compound  symmetry  system  functional  remark  phonon frequency at 50% cumulative lattice thermal conductivity [THz]  phonon mean free path Λ corresponding to a normalized cumulative thermal conductivity of 50% [nm]
3C-silicon carbide  -  iron dopant on a carbon site, defect charge +3, 2S = 3, off-center Fe (vacancy-interstitial-like geometry), n_def = 1×10²⁰ cm⁻³, BTE-RTA at 300 K, phonon-carrier scattering not included  HSE06 (partly with r²SCAN force constants) + T-matrix and Boltzmann transport  the same calculation in r2SCAN missed its lab check on dopants that give free carriers; the defect's scattering is probably a little low; leaves out scattering by the defect's spin or reorientation; may not be converged in the phonon mesh; from a small supercell, whose images affect the defect strongly  1.9  4000
ZnTe  F-43m  Sn on Zn's site, neutral, Sn relaxed off the site, like an interstitial beside a vacancy, 1e20 defects/cm³, 300 K, relaxation-time approximation  PBEsol (partly with r²SCAN force constants) + T-matrix and Boltzmann transport  the same calculation in r2SCAN missed its lab check  0.79  280